Calculated properties

DFT (r2SCAN) run on rhombohedral In₆O₁₂Te (space group R3̄), at T = 300 K finished: median MFP of heat-carrying phonons = 69 nm, median velocity of the phonons responsible for heat conduction = 3.1 km s⁻¹, median lifetime of the phonons responsible for heat conduction = 19 ps
r2SCAN with spin–orbit coupling run on orthorhombic BaO₂Pt (space group Cmcm), free holes (remark: The undoped crystal's own electrons and holes change the coefficient by 10 μV/K or more up to 10¹⁸ per cm³ at 900 K, and the second set's often at heavier doping and lower temperature too. Those values hang on the gap, and on giving electrons and holes the same relaxation time. r2SCAN usually makes a gap too narrow. HSE06 gives these bands a gap of 1.85 eV) finished: S (600 K, doping 1e+18 cm⁻³) = 745 μV/K, S (600 K, doping 1e+19 cm⁻³) = 546 μV/K, S (600 K, doping 1e+20 cm⁻³) = 347 μV/K, S (600 K, doping 1e+21 cm⁻³) = 141 μV/K
r2SCAN with spin–orbit coupling run on Sc2TeO6 (space group P321), electrons finished: S (600 K, doping 1e+18 cm⁻³) = -584 μV/K, S (600 K, doping 1e+19 cm⁻³) = -387 μV/K, S (600 K, doping 1e+20 cm⁻³) = -199 μV/K, S (600 K, doping 1e+21 cm⁻³) = -70 μV/K
DFT (r2SCAN) run on Ta2Si (space group I4/mcm) finished: ⟨v_F²⟩^(1/2) = 0.41 ×10⁶ m/s, ħω_ln = 15 meV, α²F(ω)/ω-weighted RMS phonon energy = 19 meV, λ⟨(ħω)²⟩ = 150 meV², phonon energy at which the cumulative electron-phonon coupling λ(ω) reaches half its total = 15 meV, energy of the highest-frequency phonon mode = 55 meV